Calculated properties

1. Ba2ZnSb2 (space group Cmc21): r2SCAN+rVV10 shifted to the HSE06 gap n_∞ 3.30, electronic contribution to the dielectric constant 10.9, optical constant n at 589 nm 4.14, double refraction at long wavelengths 0.056, birefringence at a wavelength of 589 nm 0.233, direct absorption edge (α = 1 μm⁻¹) 1.06 eV
2. orthorhombic Pt2Ge3 (space group No. 62): r2SCAN Pt–Ge nearest-neighbor distance 2.50 angstrom, shortest Ge–Ge bond length 2.52 angstrom
3. GdTlPo2 (space group R-3m): r2SCAN+rVV10 shifted to the HSE06 gap n_∞ 3.29, electronic contribution to the dielectric constant 10.8, optical constant n at 589 nm 4.17, double refraction at long wavelengths 0.029, birefringence at a wavelength of 589 nm 0.089, direct absorption edge (α = 1 μm⁻¹) 1.60 eV
4. triclinic C6H6AgClN4O4 (space group No. 2): r2SCAN+rVV10 electron effective mass m_e* along the c direction 0.97 m_e, effective electron mass at 14° to the a* axis 9.3 m_e, conduction-band effective mass at 16° to the b direction 33 m_e
5. MnFe(BO3)2 (space group P-1): r2SCAN+U magnetic polarization J 0.13 T
6. rhombohedral TlKB2Cl8 (space group No. 148): r2SCAN+rVV10 in-plane (ab) hole effective mass 8.4 m_e, c-axis hole mass m_h,c 4.9 m_e
7. trigonal AlFeKH6 (space group No. 149): r2SCAN Al-site V_zz 3.81 ×10²¹ V/m², electric field gradient asymmetry η at the aluminum nucleus 0.00, Al quadrupolar coupling magnitude 13.5 MHz, highest nuclear quadrupole resonance frequency of aluminum 4.05 MHz, H-site V_zz 0.90 ×10²¹ V/m², electric field gradient asymmetry η at the hydrogen nucleus 0.90
8. cubic Ru7Yb4Sb6 (space group No. 229): r2SCAN 11 component of the elastic stiffness tensor in Voigt notation 250 GPa, 12 component of the elastic stiffness tensor in Voigt notation 78.3 GPa, 44 component of the elastic stiffness tensor in Voigt notation 79.8 GPa
9. tetragonal In4CuPd15 (space group No. 123): r2SCAN Cu-site V_zz 0.18 ×10²¹ V/m², electric field gradient asymmetry η at the copper nucleus 0.00, Cu quadrupolar coupling magnitude 0.960 MHz, highest nuclear quadrupole resonance frequency of copper 0.480 MHz
10. monoclinic MnCoKCl5 (space group No. 15): r2SCAN+U+rVV10 3p orbital population per Cl atom (occupied states) 5.7, centroid of the occupied Cl 3p PDOS (E_VBM = 0) -2.23 eV
11. monoclinic C14H18N2O5Zn (space group No. 15): r2SCAN+rVV10 shifted to the HSE06 gap direct absorption edge (α = 1 μm⁻¹) 4.56 eV, theoretical onset–gap separation (E_onset − E_gap) 1.07 eV, direct absorption edge (α = 10 μm⁻¹) 4.94 eV, direct optical absorption coefficient α at λ = 589 nm 0.00 per μm, η_max of an ideal 0.5 μm thick solar cell (direct transitions only) 0.0 %
12. Li2CaHfSe4 (space group P2/m): r2SCAN energy above hull (E_hull) 49 meV per atom, cohesive energy (E_coh) 4.39 eV atom⁻¹, ρ 5.17 g/cm^3, formation energy with SOC -1.677 eV atom⁻¹
13. NpAl2 (space group Fd-3m): r2SCAN ⟨q_Bader⟩(Np) 0.82 e, ⟨q_Bader⟩(Al) -0.41 e
14. orthorhombic IrY2P (space group No. 38): r2SCAN ⟨q_Bader⟩(Y) 1.71 e, ⟨q_Bader⟩(Ir) -1.85 e, ⟨q_Bader⟩(P) -1.58 e
15. tetragonal Ba2Cu2Cm2Ti2O11 (space group No. 123): r2SCAN in-plane (ab) hole effective mass 2.0 m_e
16. Y3Rh4Sn (space group R-3m): r2SCAN density of states at the Fermi level with spin-orbit coupling 0.74 per eV per atom
17. YZrPt (space group Pnma): r2SCAN ħω_p 2.68 eV, rms electron group velocity at E_F 2.84 ×10⁵ m/s, ρλ 21.6 ×10⁻¹⁶ Ω m², minimum plasma energy ħω_p 2.29 eV, maximum plasma energy ħω_p 3.01 eV, resistivity × MFP along the best axis 17.5 ×10⁻¹⁶ Ω m²
18. Cs2CdCr4O14·2H2O (space group P-1): r2SCAN Pugh ratio (K/G) 2.70, longitudinal elastic wave velocity (v_l) 3.23 km/s, transverse wave speed c_T 1.61 km/s, average sound velocity 1.81 km/s, Debye temperature 215 K, minimum lattice contribution to the thermal conductivity 0.57 W/mK
19. trigonal ZrSrTeO6 (space group No. 149): r2SCAN shifted to the HSE06 gap n_∞ 1.83, electronic contribution to the dielectric constant 3.35, optical constant n at 589 nm 1.86, double refraction at long wavelengths 0.099, birefringence at a wavelength of 589 nm 0.108, Abbe number (ν_d) 42
20. triclinic Cr2Mg2O7 (space group No. 2): r2SCAN+U electron effective mass 4.80 m_e
21. monoclinic Al6GaZn5 (space group No. 12): r2SCAN absorptive part of the interband relative permittivity at 0.5 eV 70, absorptive part of the interband relative permittivity at 0.75 eV 41, absorptive part of the interband relative permittivity at 1 eV 47, absorptive part of the interband relative permittivity at 1.25 eV 28, absorptive part of the interband relative permittivity at 1.5 eV 23, absorptive part of the interband relative permittivity at 2 eV 37
22. hexagonal Bi3TeO9B (space group No. 173): r2SCAN mean Bi Bader volume 18.7 Å^3, mean B Bader volume 1.5 Å^3, mean Te Bader volume 8.6 Å^3, mean O Bader volume 14.5 Å^3
23. tetragonal ordered Ba0.25Sr0.75Mg (space group No. 123): r2SCAN ħω_p 3.69 eV, rms electron group velocity at E_F 4.82 ×10⁵ m/s, ρλ 20.0 ×10⁻¹⁶ Ω m², minimum plasma energy ħω_p 3.09 eV, maximum plasma energy ħω_p 3.95 eV, resistivity × MFP along the best axis 17.1 ×10⁻¹⁶ Ω m²
24. La4RhPd3 (space group Pmm2): r2SCAN modulus of rigidity 19.1 GPa, tensile modulus 52.6 GPa, negative ratio of transverse to axial strain 0.38, ρ 8.09 g/cm^3, hydrostatic bulk modulus 73.1 GPa, universal elastic anisotropy index 0.81
25. monoclinic PrCsP4O12 (space group No. 4): r2SCAN hole effective mass along [010] 10 m_e, m_h* (3° from a) 22 m_e
26. orthorhombic Y3SiSe2 (space group No. 71): r2SCAN 44 component of the elastic stiffness tensor in Voigt notation 38.9 GPa, 55 component of the elastic stiffness tensor in Voigt notation 74.4 GPa, 66 component of the elastic stiffness tensor in Voigt notation 39.8 GPa
27. triclinic C7H13N3 (space group No. 2): r2SCAN+rVV10 electron effective mass along a direction 3° from [111] 1.2 m_e, electron effective mass along a direction 19° from [11−1] 1.5 m_e, electron effective mass along a direction 24° from [1−10] 2.8 m_e
28. tetragonal Ti3ZnLa2O10 (space group No. 119): r2SCAN modulus of rigidity 72.9 GPa, tensile modulus 189 GPa, negative ratio of transverse to axial strain 0.29, ρ 5.46 g/cm^3, hydrostatic bulk modulus 140 GPa, universal elastic anisotropy index 1.1
29. orthorhombic SnRh8Ge2 (space group No. 71): r2SCAN Sn-site V_zz 2.95 ×10²¹ V/m², electric field gradient asymmetry η at the tin nucleus 0.81, Ge-site V_zz -4.19 ×10²¹ V/m², electric field gradient asymmetry η at the germanium nucleus 0.78, Ge quadrupolar coupling magnitude 19.9 MHz, highest nuclear quadrupole resonance frequency of germanium 3.14 MHz
30. tetragonal Mn2PrSi2 (space group No. 139): r2SCAN (remark: metallic, and in good metals electrons carry most of the heat) Pugh ratio (K/G) 1.31, longitudinal elastic wave velocity (v_l) 5.67 km/s, transverse wave speed c_T 3.49 km/s, average sound velocity 3.85 km/s, Debye temperature 437 K, minimum lattice contribution to the thermal conductivity 1.0 W/mK
31. Sc2NbNi9 (space group P4/mmm): r2SCAN real part of the dielectric function at 633 nm 4.0, imaginary part of the relative permittivity at 633 nm 41
32. orthorhombic Cu2PtSc2 (space group No. 71): r2SCAN reflectivity for light of wavelength 450 nm 41 %, reflectivity for light of wavelength 550 nm 49 %, reflectivity for light of wavelength 633 nm 56 %, reflectivity for light of wavelength 650 nm 57 %